First-principles data

Q: What does DFT (r2SCAN) give for RhIrW₂ (space group Cmmm)?
A: The density of states within about 0.2 eV of the Fermi level is 0.449 states/eV per atom, the mean Fermi velocity is 7.026 10⁵ m/s, the shear modulus (Hill average) is 184.7 GPa, the Young's modulus (Hill average) is 469.0 GPa, the Poisson's ratio (Hill average) is 0.270 and the longitudinal speed of sound in a polycrystal is 5.619 km/s.

Q: What does DFT-PBEsol give for ZnAg₃La (space group Cm)?
A: The density of states within about 0.2 eV of the Fermi level is 0.497 states/eV per atom, the shear modulus (Hill average) is 14.49 GPa, the Young's modulus (Hill average) is 40.97 GPa, the Drude plasma energy (mean over directions) is 4.270 eV, the resistivity times mean free path, ρλ (mean over directions) is 15.33 10⁻¹⁶ Ω m² and the Poisson's ratio (Hill average) is 0.413.

Task: estimate the optB88-vdW result for InHf₄B₂P (space group P6̄m2) (in the unit cell of Nb₄InB₂P).
Answer: density of states within about 0.2 eV of the Fermi level 0.480 states/eV per atom

Q: What does hybrid DFT (HSE06) give for Al₄Pt₃Co (space group R3)?
A: The density of states within about 0.2 eV of the Fermi level is 0.434 states/eV per atom.

Q: What does GAM give for VNbC (space group P2₁/m)?
A: The density of states within about 0.2 eV of the Fermi level is 0.539 states/eV per atom.

Q: What does rev-vdW-DF2 give for CuMgSe₂ (space group Cm)?
A: The density of states within about 0.2 eV of the Fermi level is 0.617 states/eV per atom.

Q: What does MS2 give for Nb₄C₂SiSn (space group P6̄m2) (in the unit cell of Hf₄C₂SiSn)?
A: The density of states within about 0.2 eV of the Fermi level is 0.527 states/eV per atom.

Q: What does hybrid DFT (HSE06) give for Ni₂ScCaAs₂ (space group P3̄m1) (in the unit cell of CaYNi₂As₂)?
A: The density of states within about 0.2 eV of the Fermi level is 0.214 states/eV per atom.

Q: What does SCAN give for Zr₅CN₄ (space group P6̄m2) (in the unit cell of Nb₅CN₄)?
A: The density of states within about 0.2 eV of the Fermi level is 0.519 states/eV per atom.

Task: estimate the DFT (LDA) result for B3N2Sb (space group P3m1).
Answer: density of states within about 0.2 eV of the Fermi level 0.159 states/eV per atom

Q: What does rVV10 give for MoZrHfTe₆ (space group P3m1)?
A: The density of states within about 0.2 eV of the Fermi level is 0.464 states/eV per atom, the shear modulus (Hill average) is 21.33 GPa, the Young's modulus (Hill average) is 52.80 GPa, the elastic constant C11 is 75.80 GPa, the elastic constant C12 is 17.73 GPa and the elastic constant C13 is 19.26 GPa.

Task: estimate the r²SCAN+SOC result for TiMoS4 (space group R3m) (-1.6% uniaxial strain along [1-100]).
Answer: density of states within about 0.2 eV of the Fermi level 0.250 states/eV per atom

Task: estimate the hybrid DFT (HSE06) result for Cu₂Ta (space group P6₃/mmc).
Answer: density of states within about 0.2 eV of the Fermi level 0.533 states/eV per atom

Q: What does r²SCAN+SOC give for Os₂YGeAs (space group I4mm)?
A: The density of states within about 0.2 eV of the Fermi level is 0.391 states/eV per atom.

Q: What does DFT (r2SCAN) give for CdAg (space group I41/amd) (on the lattice of AuAg)?
A: The density of states within about 0.2 eV of the Fermi level is 0.268 states/eV per atom, the mean Fermi velocity is 14.12 10⁵ m/s, the Drude plasma energy (mean over directions) is 9.539 eV, the Drude plasma energy (in the basal plane) is 9.532 eV, the Drude plasma energy (along c) is 9.553 eV and the resistivity times mean free path, ρλ (mean over directions) is 8.445 10⁻¹⁶ Ω m².

Q: What does DFT (r2SCAN) give for Hf4InAl (space group P-6m2)?
A: The density of states within about 0.2 eV of the Fermi level is 0.909 states/eV per atom, the Drude plasma energy (mean over directions) is 3.668 eV, the Drude plasma energy (in the basal plane) is 3.042 eV, the Drude plasma energy (along c) is 4.674 eV, the resistivity times mean free path, ρλ (mean over directions) is 13.36 10⁻¹⁶ Ω m² and the resistivity times mean free path, ρλ (in the basal plane) is 18.23 10⁻¹⁶ Ω m².

Task: estimate the TM result for Ti₂VHfN₄ (space group Cmmm).
Answer: density of states within about 0.2 eV of the Fermi level 0.463 states/eV per atom

Task: estimate the SCAN result for Pd₂Mo (space group Cmcm).
Answer: density of states within about 0.2 eV of the Fermi level 0.516 states/eV per atom

Task: estimate the DFT (LDA) result for Nb₂HfS₆ (space group P3̄1m).
Answer: density of states within about 0.2 eV of the Fermi level 0.472 states/eV per atom

Q: What does r²SCAN+rVV10 give for CuCrTe₄ (space group P2/m) ((100) biaxial strain, ε∥ = +3%, ε⊥ = 0)?
A: The density of states within about 0.2 eV of the Fermi level is 0.293 states/eV per atom, the spin polarisation near the Fermi level is -13.01 %, the largest spin moment on one atom is 3.237 μB, the energy relative to the unstrained cell is 14.42 meV/atom and the mean in-plane stress, positive in tension is 2.802 GPa.

Q: What does rev-vdW-DF2 give for GaCuLa₂ (space group Pmm2)?
A: The density of states within about 0.2 eV of the Fermi level is 0.711 states/eV per atom and the mean Fermi velocity is 3.029 10⁵ m/s.

Task: estimate the PBEsol+SOC result for AuNbTi (space group P4/nmm) (pressurized to 16 GPa).
Answer: density of states within about 0.2 eV of the Fermi level 0.875 states/eV per atom

Task: estimate the r²SCAN+D3(BJ)+SOC result for Zn₂AuMg₃ (space group P4/mmm).
Answer: density of states within about 0.2 eV of the Fermi level 0.268 states/eV per atom

Task: estimate the HISS result for ordered Zr₀.₂₅Ti₀.₇₅Cu (space group P4mm).
Answer: density of states within about 0.2 eV of the Fermi level 0.514 states/eV per atom